Computed values

| formula | system | functional | remark | ¹¹⁵In nuclear quadrupole coupling constant (C_Q) [MHz] |
|---|---|---|---|---|
| amorphous InGaZnO4 | In atom (bonded to 5 O; 2.84 Å from the defect) at interstitial H (charge +1; as a hydroxyl; nearest metals Zn at 2.5 Å, Zn at 2.5 Å, In at 2.6 Å, In at 2.8 Å and In at 3.1 Å) | HSE06 on r²SCAN geometries | such values missed their lab check, which had only other elements; a learned potential made the glass; includes a lasting rearrangement of the glass | 270 |